ordered AlSb0.5P0.5 (space group I-42d, no. 122)
functional: r2SCAN meta-GGA
theoretical density: 3.49 g/cm3
formation energy with respect to competing phases: 39 meV per atom
cohesive energy: 3.75 eV per atom